Calculated properties

FrAsS₂ (space group Cc) / r²SCAN / calculated electronic band gap 2.80 eV
PaNi₂B₂C (space group I4/mmm) / r²SCAN / calculated electronic band gap 0.00 eV